Compound & Space group & System & Theory & Remark & Result \\
\hline
CO2* → CO* + O* on Si-terminated tetragonal MoSi2(112) with 7.3 O/nm² preadsorbed & - & 1.24 nm² cell & harmonic transition-state theory on rev-vdW-DF2 & this method missed its lab check on clean surfaces' barriers; the surface itself rearranges; the layer rearranges into a lower form than its reference; the layer has a lower arrangement that the search missed; counts from the reactant's rearranged layer; the top may be too high, as its layer is in a higher form than the reactant's; may include a further rebuilding of the surface; only an estimate, as no saddle converged & log10 of the rate constant of the forward reaction in s⁻¹ at 200 °C 1.8; log10 of the rate constant of the forward reaction in s⁻¹ at 300 °C 3.7 \\
zirconium disilicide & Cmcm, no. 63 & Sn interstitial & PBEsol on r²SCAN geometries & not checked against measurements; it pushes an atom of Si off its site & dissolution energy of Sn, referenced to bulk Sn 3.81 eV \\
monoclinic gallium oxide & - & complex of Mg substituting for Ga and Cl substituting for O, charge 0, on the Ga site with 6 O at 1.94 to 2.07 Å and the O site with 3 Ga at 1.84 to 1.94 Å, atom: Mg with 5 O at 1.96 to 2.14 Å and 1 Cl at 2.40 Å, part of the defect & r2SCAN meta-GGA & - & ground-state partial charge on magnesium from Bader analysis 1.68 e \\
the aqueous oxidation of the Si-Ge bond of Si(OH)2-Ge on an edge of a ten-atom cage cut from silicon and capped with H, as on a (100) face, with Si elsewhere (a cluster model of SiGe) by HO2⁻ & - & 3 further explicit waters, etchant at 1 mol/L, multistep oxidation & ωB97M-V/SMD//B3LYP-D4 & this method missed its lab check & electronic energy ΔE of the prereaction complex referenced to the free reactants -91.0 kJ mol⁻¹; electronic energy of transition state 1 (silicon–oxygen bond formation) referenced to the infinitely separated reactants -50.0 kJ mol⁻¹; electronic energy of the intermediate adduct with respect to the isolated reactants -86.0 kJ mol⁻¹; ΔEel of the second saddle point vs. separated reactants, Ge-O forms, Si-Ge breaks, O-O breaks and H transfer -60.4 kJ mol⁻¹; electronic energy of the product complex relative to the isolated reactants -528.6 kJ mol⁻¹ \\
a-InGaZnO (In:Ga:Zn = 3:2:1) & - & O atom (bonded to 1 In, 1 Ga and 1 Zn; 3.31 Å from the defect) at interstitial H (charge -1; as H on metal; nearest metals Zn at 1.7 Å, In at 2.0 Å, Ga at 3.0 Å, In at 3.3 Å and Zn at 3.4 Å) & HSE06 on r²SCAN geometries & such values missed their lab check; a learned potential made the glass; usually not the lowest form at this charge; includes a lasting rearrangement of the glass & ¹⁷O quadrupolar coupling constant C_Q 5.38 MHz \\
SiH3Cl* on Ni–Si-terminated NiSi(111) with 1.9 preadsorbed Cp groups per nm² & - & 1.54 nm² cell & rev-vdW-DF2 & an adsorbed state may be short-lived & nearest-neighbour Si_ads–Ni_surf distance 2.35 Å; shortest Si(adsorbate)–Si(surface) bond length 2.67 Å; nearest-neighbour H_ads–Ni_surf distance 1.52 Å; longest Si-H bond length in the adsorbate 1.84 Å \\
CoCp2 adsorbed on Si(100)-(2×1), with one NH2 and one H on each dimer, and every NH2 on the same side of the row & - & coverage 0.85 per nm², intact & r²SCAN+rVV10 & - & surface preparation energy (distortion to the adsorption geometry) 0.07 eV; molecular deformation energy on adsorption 0.01 eV; interaction energy of the deformed adsorbate and surface -0.71 eV; Ec^nl contribution to E_ads -0.40 eV \\
magnesium oxide & - & H substituting for O, charge +1 & HSE06 (partly with r²SCAN force constants) + T-matrix & not checked against measurements; the defect's scattering is probably a little low; a charged defect's resonance can depend on the cell's size & lowest phonon resonance frequency (sharp or broad resonance) in the scattering phase shifts 11 THz \\
HfZrO4 & Pc & Ga on Hf's site next to Si on Hf's site, polar orthorhombic phase, Hf and Zr in alternate (001) planes, charge 0, spin 1/2, about C1 symmetry, nucleus: O with 1 Ga at 1.89 Å, 1 Zr at 2.15 Å and 1 Hf at 2.22 Å, 2.99 Å from the atom with the most spin & HSE06 hybrid DFT & a lower, rearranged state exists & ¹⁷O A-tensor eigenvalue of smallest magnitude -0.24 MHz; oxygen-17 hyperfine interaction tensor eigenvalue with the middle absolute value -0.31 MHz; oxygen-17 hyperfine interaction tensor eigenvalue farthest from zero -9.32 MHz; core correction A1c to the ¹⁷O Fermi-contact hyperfine coupling 2.33 MHz \\
amorphous SiO2 surface with OH at an areal density of 4.1 nm⁻² & - & C atom (in C12H28HfO4; bonded to 3 H and C; one of 8 alike) of reacted Hf(OiPr)4 (split into C9H21HfO3 (on O) and C3H7O (on Si)), coverage 0.34 per nm² & r²SCAN on r²SCAN+rVV10 geometries & one small patch, and a learned potential made the glass; the surface is metastable, as it has a lower form; other products may be lower & Bader effective charge of carbon in the ground state 0.04 e; final-state Bader charge of C, including the core-hole charge -1.11 e; adsorbate Bader electron gain in the core-hole state (overstates charge transfer) 0.07; CLS_max − CLS_min for C 1s over like atoms (initial state) 0.95 eV \\
a-InGaZnO (In:Ga:Zn = 2:1:2) & - & Zn atom (neighbours O at 1.85, 1.94, 2.02 and 2.04 Å; nearest metal Zn at 2.84 Å; 2.36 Å from the defect) at an O vacancy (charge +2; the missing O was bonded to 1 In, 1 Ga and 2 Zn; nearest metals Ga at 2.1 Å, Zn at 2.4 Å, In at 2.6 Å, Zn at 2.8 Å and In at 3.1 Å) & HSE06 on r²SCAN geometries & such values missed their lab check; a learned potential made the glass; includes a lasting rearrangement of the glass & ⁶⁷Zn quadrupole coupling C_Q (eQV_zz/h) -30.8 MHz; EFG tensor asymmetry 0.66 \\
amorphous In-Ga oxide (In:Ga = 1:2) & - & Ga atom (bonded to 5 O; 3.49 Å from the defect) at an O vacancy (charge +2; the missing O was bonded to 1 In and 2 Ga; nearest metals Ga at 2.1 Å, Ga at 2.4 Å, Ga at 2.8 Å, In at 3.2 Å and Ga at 3.4 Å) & HSE06 on r²SCAN geometries & such values missed their lab check; a learned potential made the glass; includes a lasting rearrangement of the glass & ⁷¹Ga quadrupole coupling C_Q (eQV_zz/h) 20.3 MHz \\
Cd-substituted wurtzite ZnO (8.33% cation-site substitution) & - & (0001) film at -2% biaxial strain, one quasi-random Zn44Cd4O48 cell & DFT (PBEsol) & not checked against measurements; the gap is narrow, which makes responses unsure & k_t² 4.5 % \\
zinc oxide & - & As substituting for O, net spin 0 μB at charge +3 and 1 μB at charge +2 & r2SCAN meta-GGA & it has rearranged away from the named sites; the same atoms are lower as another defect; a lower electronic state was found; one charge is never the lowest (negative U); one vibration describes it poorly; such barriers missed their lab check, and real ones can be far lower & hole capture barrier Eb (classical, CCD, initial charge state q = +2) 0.90 eV \\
pristine AlN(10-10) & - & ordered monolayer of the thiol C11H24S (R-SH → RS* + H*, R = undecyl, H* on a surface anion), 2.59 molecules per nm², 2 per cell & BEEF-vdW on rev-vdW-DF2 geometries & not checked against measurements & grafting energy per molecule from the vapour onto the ungrafted surface (favourable when negative) -3.39 eV \\
cubic BAs & F-43m & Si on As's site next to interstitial H, charge 0, Cs symmetry, local vibrational mode: the 9th highest of 9, in a phonon gap & r2SCAN meta-GGA & its lab check passed, but had no case like this & harmonic frequency 351 1/cm; harmonic LVM frequency ω with ³⁰Si instead of ²⁸Si as the defect Si atom 346 1/cm \\